DD-PBE0 on HSE06 geometries run on diamond cubic Si [Fd-3m], Au on Si's site next to B on Si's site, charge 0, spin 1, about C1 symmetry, nucleus: Si with 4 Si at 2.35 to 2.36 Å, 6.81 Å from the atom with the most spin (remark: the ground state is unsure; the isotropic part lacks core polarization) finished: isotropic ²⁹Si hyperfine coupling a = -9.57 MHz, axial ²⁹Si hyperfine coupling b (A∥ = a + 2b) = -2.04 MHz